Computed values

Task: estimate the HSE result for interstitial hydrogen near the interface between HfSiO₄ and Si(001) (0.6 Å into the Si from interface 1, the upper (001) face of Si against HfSiO4, bonded to 1 O at charge +1, bonded to 2 Hf at charge -1) (remark: one site in one model; one charge is only metastable; its depth differs with its charge; this method missed its lab check).
Answer: transition level above valence band of amorphous HfSiO4 (+1/-1) 3.91 eV and transition level below conduction band of amorphous HfSiO4 (+1/-1) 1.99 eV